DFT results

HISS predicts that a (100)-oriented Ga4 Mg2 Y1 surface (C2/c) (8.1 Å film) has an electronic density of states near the Fermi level (within about 0.2 eV) of 0.419 states/eV per atom.
DFT (PBEsol) predicts that the (010) surface of WPt2 (Immm) (3.9 Å film) has an electronic density of states near the Fermi level (within about 0.2 eV) of 1.217 states/eV per atom.